Calculated properties

K6MnSe4 (No. 186) / r2SCAN+rVV10 shifted to the HSE06 gap / calculated E_onset − Eg 0.08 eV / direct absorption onset at α = 10 μm⁻¹ 3.85 eV / α at 589 nm (direct transitions only) 0.00 per μm / limiting efficiency of a 0.5-micrometre-thick solar cell based on the direct absorption spectrum 9.5 %